Simulation summary

| Compound | Symmetry | System | Theory | Average nearest-neighbor distance [Å] | Average distance from the Ba site to its first coordination shell [Å] |
|---|---|---|---|---|---|
| Ba4Ir4Ga2SiGe | I4mm | on the lattice of Ca4Ir4Ga2SiGe | DFT (r2SCAN) | 2.663 | 3.227 |